formula, space group, functional, V/N [Å³/atom]
monoclinic Mo5W2, "C2/m, monoclinic", DFT (r2SCAN), 15.7
CuAsTe2, Pnma, r2SCAN+rVV10, 26.6
orthorhombic In2Ba3Ge3, "Cmcm, orthorhombic", DFT (r2SCAN), 31.0
rhombohedral GaZnAu4Sc2, "R-3m, rhombohedral", DFT (r2SCAN), 17.6
YAuIn5, P4/mmm, DFT (r2SCAN), 24.4
rhombohedral Al7Mg2Ca3, "R-3m, rhombohedral", DFT (r2SCAN), 21.4
monoclinic CdNa4H6, "Cc, monoclinic", DFT (r2SCAN), 16.2
Mg5InSn6, Immm, DFT (r2SCAN), 24.0